DFT results

Within r2SCAN meta-GGA, Sn2AuNi3Sb [Cm] (+3% biaxial strain in the (001) plane, other dimensions held) is found to have a density of states within about 0.2 eV of the Fermi level of 0.478 states/eV per atom, an energy relative to the unstrained cell of 22.05 meV/atom and a mean in-plane stress, positive in tension of 6.229 GPa. Fe5Co2Pt [R3m] (+1.5% biaxial strain in the (0001) plane) was studied in r2SCAN meta-GGA, where its density of states within about 0.2 eV of the Fermi level equals 0.569 states/eV per atom, its spin polarisation near the Fermi level equals -50.85 %, its largest spin moment on one atom equals 3.106 μB, its energy relative to the unstrained cell equals 6.624 meV/atom and its mean in-plane stress, positive in tension equals 5.651 GPa. Within TM, BiIn [P-6m2] (+1% uniaxial strain along [0001]) (remark: doubtful: it relaxed to a cell whose proportions differ from the given one's by over 8%) is found to have a density of states within about 0.2 eV of the Fermi level of 0.530 states/eV per atom, a mean Fermi velocity of 10.88 10⁵ m/s, an energy relative to the unstrained cell of 0.563 meV/atom and a uniaxial stress, positive in tension of 0.630 GPa. Y5As4Te [Immm] (on the lattice of Sc5As4Te) was studied in vdW-DF, where its density of states within about 0.2 eV of the Fermi level equals 0.161 states/eV per atom. Within rSCAN, Au3Mn2 [I4/mmm] (+3% biaxial strain in the (001) plane) is found to have a density of states within about 0.2 eV of the Fermi level of 0.369 states/eV per atom, a spin polarisation near the Fermi level of -21.87 % and a largest spin moment on one atom of 4.159 μB. PbSnMo6 [Pm-3] was studied in MGGAC, where its density of states within about 0.2 eV of the Fermi level equals 0.552 states/eV per atom. Mo2S3 [P21/m] (+0.75% biaxial strain in the (001) plane) was studied in r2SCAN meta-GGA (remark: doubtful: the average over energy may be far from the value at the Fermi level itself, and can even change the other way), where its density of states within about 0.2 eV of the Fermi level equals 0.412 states/eV per atom. NbCa2O4 [I4/mmm] (on the lattice of Sr2NbO4) was studied in DFT (PBEsol), where its density of states within about 0.2 eV of the Fermi level equals 0.453 states/eV per atom. Within MGGAC, VSr2S4 [I4/mmm] is found to have a density of states within about 0.2 eV of the Fermi level of 0.329 states/eV per atom, a spin polarisation near the Fermi level of 90.07 % and a largest spin moment on one atom of 1.179 μB. Within rev-vdW-DF2, Re2SnS5Te [P3m1] is found to have a density of states within about 0.2 eV of the Fermi level of 0.686 states/eV per atom. GaHgTiMg [Pmmm] was studied in HSE06 hybrid DFT, where its density of states within about 0.2 eV of the Fermi level equals 0.322 states/eV per atom and its mean Fermi velocity equals 6.046 10⁵ m/s. Within PBEsol+SOC, Sn3CoBa [I4mm] (+3.6% shear strain between [110] and [001]) is found to have a density of states within about 0.2 eV of the Fermi level of 0.532 states/eV per atom.